First-principles data

VTaO4 in Cmc21
functional: PBEsol
atomic volume: 11.4 A^3/atom

GaPNSb in P3m1
functional: SevenNet-0 (machine-learned potential)
remark: doubtful: it relaxed to a cell whose proportions differ from the given one's by over 8%
atomic volume: 19.8 A^3/atom

TiNbSiGe in #25, +2% biaxial strain in the (001) plane, other dimensions held
functional: PBE
density of electronic states g(E) within roughly 0.2 eV on either side of the Fermi level: 0.580 states/eV per atom
strain energy Es: 14.64 meV per atom
average in-plane normal stress (+ tensile, − compressive): 6.785 GPa

KLaZr₂O₆ in #25, at 8 GPa
functional: HSE06@PBE
calculated energy gap: 5.11 eV

NbMo in #35
functional: r2SCAN
density of electronic states g(E) within roughly 0.2 eV on either side of the Fermi level: 0.640 states/eV per atom

ZrTi₂N₃ in #12, +1.2% biaxial strain in the (010) plane
functional: TPSS
density of electronic states g(E) within roughly 0.4 eV on either side of the Fermi level: 0.407 states/eV per atom

Li₂NiV₂O₇ in #4
functional: PBE+U
ΔEf: -2.15 eV per atom

ZnHgS2 in P-4m2
functional: PET-MAD-S 1.6+D3(BJ) (machine-learned potential)
lowest q = 0 optical phonon frequency ν_opt (minus sign if imaginary): 31.19 cm^-1

Fe2NiAs2O8 in P21/c
functional: PBE+U
net spin moment: 0.00 Bohr magnetons per atom

tetragonal AgI in #129
functional: GW (G0W0 from PBE)
calculated smallest valence-to-conduction band gap at the same k-point: 2.125 eV
experimental value: AgI (wurtzite, P63mc): band gap 2.8 eV (300 K)

Heusler TiCo₂Mn
functional: PBE
net spin moment: 1.23 Bohr magnetons per atom

InTe, freestanding sheet
functional: LDA
mean in-plane stiffness (2D Young's modulus): 46.39 N/m

RbAuSe in #63, +3% biaxial strain in the (001) plane
functional: GW (G0W0 from PBE)
calculated smallest valence-to-conduction band gap at the same k-point: 3.153 eV

ZrCu₂Ag in #225
functional: PBE
incompressibility: 123 GPa

ZnGeN₂ in #187, on the lattice of ZnSiN2
functional: LDA
DOS(EF): 0.247 states/eV per atom

perovskite KZnF₃ in #221
functional: PBEsol
highest Gamma-point phonon wavenumber of the calculated cell: 523.7 cm^-1